Computed values

Within PBEsol, monoclinic V₂OH₄ in #12 is found to have a formation energy from the elements of -0.59 eV per atom.
monoclinic Ba₂Sc₂Au₂Te₅Se in #6 was studied in r²SCAN, where its formation energy from the elements equals -1.37 eV per atom.
Within HSE06, BiSbAsP in P1 (remark: doubtful: it includes the strain energy of another functional's geometry) is found to have a formation energy from the elements of 0.06 eV per atom.
Within r²SCAN, rhombohedral Hf₂ZrTiN₄ in #166 is found to have a formation energy from the elements of -1.90 eV per atom.